{"formula": "IrRhZnGa", "sg": "#216", "xc": "TM", "electronic DOS in a window of about ±0.2 eV centered on the Fermi energy [states/eV per atom]": 0.248, "average electron speed at the Fermi level [10⁵ m/s]": 8.986}
{"formula": "AgVGe", "sg": "#129", "case": "in the MgVGe lattice", "xc": "r2SCAN+D3(BJ)-ATM", "electronic DOS in a window of about ±0.2 eV centered on the Fermi energy [states/eV per atom]": 0.913}
{"formula": "TlGe2Sb", "sg": "#122", "xc": "MS2", "electronic DOS in a window of about ±0.2 eV centered on the Fermi energy [states/eV per atom]": 0.103}
{"formula": "beta-MoB", "sg": "#63", "xc": "revTPSS", "electronic DOS in a window of about ±0.2 eV centered on the Fermi energy [states/eV per atom]": 0.450, "average electron speed at the Fermi level [10⁵ m/s]": 5.860}
{"formula": "IrCu2", "sg": "#164", "xc": "HISS", "electronic DOS in a window of about ±0.2 eV centered on the Fermi energy [states/eV per atom]": 0.500, "average electron speed at the Fermi level [10⁵ m/s]": 5.409}
{"formula": "SrScZn4", "sg": "Pmmm", "xc": "HSE", "electronic DOS in a window of about ±0.2 eV centered on the Fermi energy [states/eV per atom]": 0.484, "VRH shear modulus G [GPa]": 26.64, "VRH Young's modulus [GPa]": 67.13, "Poisson's ratio from the Hill-averaged bulk and shear moduli": 0.260, "longitudinal acoustic velocity (polycrystalline average) [km s⁻¹]": 3.958, "S-wave velocity of the polycrystalline material [km s⁻¹]": 2.253}
{"formula": "Hf2Ge", "sg": "#140", "case": "+4.5% [001]/[110] shear strain", "xc": "HSE", "electronic DOS in a window of about ±0.2 eV centered on the Fermi energy [states/eV per atom]": 0.315, "energy relative to the unstrained structure [meV/atom]": 13.15, "τ_shear [GPa]": 5.008}
{"formula": "RbF2", "sg": "#139", "case": "+2% [100] uniaxial strain", "xc": "r²SCAN", "electronic DOS in a window of about ±0.2 eV centered on the Fermi energy [states/eV per atom]": 1.398, "average electron speed at the Fermi level [10⁵ m/s]": 1.203, "energy relative to the unstrained structure [meV/atom]": 0.559, "uniaxial stress σ (positive in tension) [GPa]": 0.543}
{"formula": "Zr5In", "sg": "Cmmm", "xc": "LDA", "remark": "doubtful: the average over energy may be far from the value at the Fermi level itself, and can even change the other way", "electronic DOS in a window of about ±0.2 eV centered on the Fermi energy [states/eV per atom]": 1.202}
{"formula": "CaAu4P2", "sg": "#166", "xc": "r2SCAN+SOC", "electronic DOS in a window of about ±0.2 eV centered on the Fermi energy [states/eV per atom]": 0.175}
{"formula": "ordered Hf1.5Ti0.5CN", "sg": "#25", "xc": "HSE", "electronic DOS in a window of about ±0.2 eV centered on the Fermi energy [states/eV per atom]": 0.181}
{"formula": "ordered Hf0.75Zr0.25", "sg": "#25", "xc": "SOGGA", "electronic DOS in a window of about ±0.2 eV centered on the Fermi energy [states/eV per atom]": 0.858, "average electron speed at the Fermi level [10⁵ m/s]": 3.235, "polarization-averaged intraband plasma energy [eV]": 4.010, "orientation-averaged ρλ product [10⁻¹⁶ Ω m²]": 14.59}
{"formula": "TiTaMnNi", "sg": "F-43m", "case": "+1% biaxial strain in the (001) plane", "xc": "rev-vdW-DF2", "electronic DOS in a window of about ±0.2 eV centered on the Fermi energy [states/eV per atom]": 1.107, "average electron speed at the Fermi level [10⁵ m/s]": 2.798, "energy relative to the unstrained structure [meV/atom]": 1.702, "mean in-plane normal stress in the tension-positive convention [GPa]": 2.158}
{"formula": "Co2Al2Si", "sg": "P-3m1", "case": "-2% uniaxial strain along [0001]", "xc": "HSE", "electronic DOS in a window of about ±0.2 eV centered on the Fermi energy [states/eV per atom]": 0.431, "energy relative to the unstrained structure [meV/atom]": 4.214, "uniaxial stress σ (positive in tension) [GPa]": -5.751}
{"formula": "PbSi2CGe2", "sg": "P3m1", "case": "+3% biaxial strain in the (11-20) plane", "xc": "GGA-PBEsol", "electronic DOS in a window of about ±0.2 eV centered on the Fermi energy [states/eV per atom]": 0.092, "energy relative to the unstrained structure [meV/atom]": 18.96, "mean in-plane normal stress in the tension-positive convention [GPa]": 4.727}
{"formula": "Ti2IrCo5", "sg": "#38", "xc": "r2SCAN+rVV10", "electronic DOS in a window of about ±0.2 eV centered on the Fermi energy [states/eV per atom]": 1.027}
{"formula": "ordered Sn0.375Ge0.625", "sg": "#8", "xc": "rSCAN", "electronic DOS in a window of about ±0.2 eV centered on the Fermi energy [states/eV per atom]": 0.041}
{"formula": "2H-TaS2", "sg": "P63/mmc", "case": "+3% uniaxial strain along [1-100]", "xc": "r²SCAN", "electronic DOS in a window of about ±0.2 eV centered on the Fermi energy [states/eV per atom]": 0.784}
{"formula": "Zr2GaN", "sg": "#194", "xc": "r²SCAN", "electronic DOS in a window of about ±0.2 eV centered on the Fermi energy [states/eV per atom]": 0.316}
{"formula": "Ag5Cu", "sg": "P-3m1", "xc": "optB88-vdW", "electronic DOS in a window of about ±0.2 eV centered on the Fermi energy [states/eV per atom]": 0.274}
{"formula": "Hf5Au", "sg": "#123", "xc": "HSE", "electronic DOS in a window of about ±0.2 eV centered on the Fermi energy [states/eV per atom]": 0.721}
{"formula": "HfPt2Au", "sg": "#139", "xc": "LDA", "electronic DOS in a window of about ±0.2 eV centered on the Fermi energy [states/eV per atom]": 0.289, "average electron speed at the Fermi level [10⁵ m/s]": 6.847}
{"formula": "Sr2SnPbSi", "sg": "#6", "case": "(010) plane strained biaxially by -2.4%", "xc": "optB88-vdW", "electronic DOS in a window of about ±0.2 eV centered on the Fermi energy [states/eV per atom]": 0.370, "energy relative to the unstrained structure [meV/atom]": 9.167, "mean in-plane normal stress in the tension-positive convention [GPa]": -2.126}
{"formula": "Hf2WAg", "sg": "#123", "xc": "rev-vdW-DF2", "electronic DOS in a window of about ±0.2 eV centered on the Fermi energy [states/eV per atom]": 0.795, "average electron speed at the Fermi level [10⁵ m/s]": 4.194}